Simulation summary

Compound, Space group, Case, Functional, Result
InGaZnO4, "P2/m, no. 10", "N-vacancy pair (N_O–V_Zn), Ga and Zn ordered in rows, charge -2, spin 1/2, on the O site with 2 Ga and 2 Zn at a mean 2.03 Å, about Cs symmetry, nucleus: Zn with 1 N at 1.95 Å and 4 O at 2.00 to 2.15 Å, 1.95 Å from the atom with the most spin", r²SCAN on HSE06 geometries, quadrupole coupling eQVzz/h of ⁶⁷Zn -17.5 MHz; net spin on the atom (in its Voronoi cell) 0.003 electrons
ZnO, -, "Ru replacing Zn (Ru_Zn), charge +1, spin 5/2, about C3v symmetry, nucleus: Zn with 4 O at 1.95 to 2.01 Å, 3.3 Å from the atom with the most spin, mean of 6 alike", DFT-HSE06, quadrupole coupling eQVzz/h of ⁶⁷Zn 10.5 MHz; field-gradient asymmetry η 0.48; net spin on the atom (in its Voronoi cell) 0.008 electrons; net p spin on the atom (in its PAW sphere) 0.001 electrons; net d spin on the atom (in its PAW sphere) 0.005 electrons